First-principles data

Crystal, Space group, Theory, Result
Pr5Ni19, R-3m, r2SCAN, plasma frequency 2.49 eV; root mean square (RMS) electron velocity on the Fermi surface 2.24 ×10⁵ m/s; λ × ρ0 19.5 ×10⁻¹⁶ Ω m²; minimum plasma frequency 2.00 eV; maximum plasma frequency 2.70 eV; resistivity × MFP along the best axis 17.0 ×10⁻¹⁶ Ω m²
Mg2 Pt1 Sc1, Cmcm, r2SCAN, plasma frequency 3.91 eV; root mean square (RMS) electron velocity on the Fermi surface 4.86 ×10⁵ m/s; λ × ρ0 16.5 ×10⁻¹⁶ Ω m²; minimum plasma frequency 3.15 eV; maximum plasma frequency 4.42 eV; resistivity × MFP along the best axis 12.8 ×10⁻¹⁶ Ω m²
Al5 Se8, F-43m, r2SCAN, plasma frequency 1.99 eV; root mean square (RMS) electron velocity on the Fermi surface 2.27 ×10⁵ m/s; λ × ρ0 30.1 ×10⁻¹⁶ Ω m²
As2 Cu2 La1 O4 Te2, C2/m, r2SCAN, plasma frequency 1.90 eV; root mean square (RMS) electron velocity on the Fermi surface 3.86 ×10⁵ m/s; λ × ρ0 53.4 ×10⁻¹⁶ Ω m²; minimum plasma frequency 0.11 eV; maximum plasma frequency 2.46 eV; resistivity × MFP along the best axis 31.3 ×10⁻¹⁶ Ω m²
Cu4 S16 Ti7, R3m, r2SCAN, plasma frequency 0.48 eV; root mean square (RMS) electron velocity on the Fermi surface 1.48 ×10⁵ m/s; λ × ρ0 379 ×10⁻¹⁶ Ω m²; minimum plasma frequency 0.42 eV; maximum plasma frequency 0.57 eV; resistivity × MFP along the best axis 276 ×10⁻¹⁶ Ω m²
Hf4C2O, C2/m, r2SCAN, plasma frequency 3.43 eV; root mean square (RMS) electron velocity on the Fermi surface 4.27 ×10⁵ m/s; λ × ρ0 19.5 ×10⁻¹⁶ Ω m²; minimum plasma frequency 2.61 eV; maximum plasma frequency 3.92 eV; resistivity × MFP along the best axis 15.0 ×10⁻¹⁶ Ω m²
Ba2 In1 Rh4 Sb3, P-4m2, r2SCAN, plasma frequency 3.40 eV; root mean square (RMS) electron velocity on the Fermi surface 3.98 ×10⁵ m/s; λ × ρ0 18.7 ×10⁻¹⁶ Ω m²; minimum plasma frequency 2.48 eV; maximum plasma frequency 3.77 eV; resistivity × MFP along the best axis 15.2 ×10⁻¹⁶ Ω m²
C2 Ge1 Ni1 V4, P-6m2, r2SCAN, plasma frequency 3.27 eV; root mean square (RMS) electron velocity on the Fermi surface 3.10 ×10⁵ m/s; λ × ρ0 14.9 ×10⁻¹⁶ Ω m²; minimum plasma frequency 1.87 eV; maximum plasma frequency 3.79 eV; resistivity × MFP along the best axis 11.3 ×10⁻¹⁶ Ω m²